DFT results

[r2SCAN meta-GGA] GeZrO3 (Pm-3m), on the lattice of GeTiO3: calculated minimum direct band gap = 2.134 eV
[DFT-LDA] Mg₄Zn₃O₇ (R-3m, rhombohedral): calculated minimum direct band gap = 2.652 eV
[DFT (PBEsol)] W₃Mo₂C₅ (Cm, monoclinic): lattice constant a = 7.552 angstrom, b-axis lattice constant = 2.900 angstrom, lattice parameter c = 9.840 angstrom, theoretical density = 13.00 g/cm³, average nearest-neighbor distance ⟨dNN⟩ = 2.185 angstrom, conventional unit cell angle β = 107.7 degrees
[PBEsol+D3] Zn₃SeTe₂ (P3m1, trigonal): bulk modulus B0 = 58 GPa